1. Zn2Be11S12 (space group C2): r2SCAN K$_{0}$ 78 GPa
2. monoclinic SnGeSeS (space group P2$_{1}$/m): r2SCAN+rVV10 K$_{0}$ 30 GPa